Calculated properties

Task: estimate the RPBE//rev-vdW-DF2 result for the reaction NH2NH* → NH2N* + H* on Ru(0001) (remark: not checked against measurements).
Answer: reaction energy at infinite separation of the adsorbed species -0.12 eV

Q: What does RPBE//rev-vdW-DF2 give for the reaction SiBr* → Br* + Si* on Mo(321) (remark: not checked against measurements)?
A: The reaction energy at infinite separation of the adsorbed species is -1.94 eV.